DFT results

the reaction Co(CH2CHCH2)* → Co(CH2CHCH)* + H* on Al/Co-terminated CoAl(110) by harmonic transition-state theory on rev-vdW-DF2 (remark: this method missed its lab check on barriers) => log10 of the backward rate constant in s⁻¹ (300 °C, per site at unit coverages) 8.9
reaction RhCp(CO)2* → Rh(CO)2* + (Cp)* on Rh(211) by harmonic transition-state theory on optB88-vdW//rev-vdW-DF2 (remark: the same calculation in rev-vdW-DF2 missed its lab check on barriers; it probably has a faster way to split; no saddle was found on the path) => log10 of the backward rate constant in s⁻¹ (300 °C, per site at unit coverages) 10.8, log10 of the reaction probability per collision from the gas (300 °C) 0.0
reaction H2O* + O* → 2 OH* on Si-terminated MnP-type RhSi(011) (axes b < a < c) by harmonic transition-state theory on rev-vdW-DF2 (remark: this method missed its lab check on barriers; the barrier may be too low, as DFT didn't follow the whole path) => log10 of the backward rate constant in s⁻¹ (300 °C, per site at unit coverages) -3.9
B–O bond cleavage in adsorbed BO, leaving B* and O*, on Al3Ti(110) with Al termination by harmonic transition-state theory on rev-vdW-DF2 (remark: this method missed its lab check on barriers; the surface itself rearranges) => log10 of the backward rate constant in s⁻¹ (300 °C, per site at unit coverages) 4.7
reaction Rh(acac)3* → Rh(CH3C(O)CC(CH3)O)(acac)2* + H* on Al/Rh-terminated RhAl(110), acac: acetylacetonate by harmonic transition-state theory on RPBE//rev-vdW-DF2 (remark: the surface itself rearranges; close to its periodic image, so may depend on the cell's size) => log10 of the backward rate constant in s⁻¹ (300 °C, per site at unit coverages) -1.2
the reaction CCCHCO* → CHCC* + CO* on Co(0001) by harmonic transition-state theory on r²SCAN+rVV10//rev-vdW-DF2 (remark: the same calculation in rev-vdW-DF2 missed its lab check on barriers) => log10 of the backward rate constant in s⁻¹ (300 °C, per site at unit coverages) 5.6
COOH* dissociation to CO2* + H* over the hexagonal MoSi2(10-11) surface with Si termination by harmonic transition-state theory on r²SCAN+rVV10//rev-vdW-DF2 (remark: the same calculation in rev-vdW-DF2 missed its lab check on barriers) => log10 of the backward rate constant in s⁻¹ (300 °C, per site at unit coverages) 2.8
the reaction CH2CHCHO* → CHCHCHO* + H* on Cu(111) by harmonic transition-state theory on RPBE//rev-vdW-DF2 => log10 of the backward rate constant in s⁻¹ (300 °C, per site at unit coverages) 6.7, log10 of the reaction probability per collision from the gas (300 °C) -17.1
the reaction SiCl3F* → SiCl2F* + Cl* on Si-terminated C54-TiSi2(111) by harmonic transition-state theory on RPBE//rev-vdW-DF2 => log10 of the backward rate constant in s⁻¹ (300 °C, per site at unit coverages) 2.6, log10 of the reaction probability per collision from the gas (300 °C) -13.9
reaction Mo((CH3)3CN)2(C2H5)Cl* → Mo((CH3)3CN)2(C2H4)Cl* + H* on Mo(110) by harmonic transition-state theory on rev-vdW-DF2 (remark: this method missed its lab check on barriers) => log10 of the backward rate constant in s⁻¹ (300 °C, per site at unit coverages) 2.6
the reaction SiCl2N(CH3)2* → SiClN(CH3)2* + Cl* on Ni/Si-terminated NiSi(111) by harmonic transition-state theory on rev-vdW-DF2 (remark: this method missed its lab check on barriers; the surface itself rearranges) => log10 of the backward rate constant in s⁻¹ (300 °C, per site at unit coverages) 0.5
Al(CH3)3* + Ti(CH3)Cl3* ⟶ Al(CH3)3Cl* + Ti(CH3)Cl2* step at the Al-terminated γ-TiAl (110) slab by harmonic transition-state theory on RPBE//rev-vdW-DF2 (remark: may include the slab's own magnetism; close to its periodic image, so may depend on the cell's size; only an estimate, as no saddle converged; further bonds break past the saddle) => log10 of the backward rate constant in s⁻¹ (300 °C, per site at unit coverages) -1.1
CH3CH_ad → CH3C_ad + H_ad on PtSi (011) (Si-terminated, axes b < a < c) by harmonic transition-state theory on r²SCAN+rVV10//rev-vdW-DF2 (remark: the same calculation in rev-vdW-DF2 missed its lab check on barriers; the surface itself rearranges) => log10 of the backward rate constant in s⁻¹ (300 °C, per site at unit coverages) 1.1
reaction Si3H8* + Cl* → SiH3SiH2SiH2* + HCl* on Si-terminated ZrSi2(021) (axes c < a < b) by harmonic transition-state theory on optB88-vdW//rev-vdW-DF2 (remark: the same calculation in rev-vdW-DF2 missed its lab check on barriers; probably too high; only an estimate, as no saddle converged; further bonds break past the saddle) => log10 of the backward rate constant in s⁻¹ (300 °C, per site at unit coverages) 10.7
CH3CH(CH2)CH3 transfer from Al(CH3CH(CH2)CH3)3Cl* to the Al/Ir-terminated IrAl(110) surface to give Al(CH3CH(CH2)CH3)2Cl* and CH3CH(CH2)CH3* by harmonic transition-state theory on optB88-vdW//rev-vdW-DF2 (remark: the same calculation in rev-vdW-DF2 missed its lab check on barriers; an adsorbate has partly split; the path may not begin at the reactant's pose; DFT didn't follow the whole path) => log10 of the backward rate constant in s⁻¹ (300 °C, per site at unit coverages) 0.9
Langmuir–Hinshelwood step AlF(a) + H(a) → Al(a) + HF(a) on the Al-terminated (100) face of RuAl by harmonic transition-state theory on RPBE//rev-vdW-DF2 (remark: a lower path, on which other bonds change too, may exist) => log10 of the backward rate constant in s⁻¹ (300 °C, per site at unit coverages) 9.2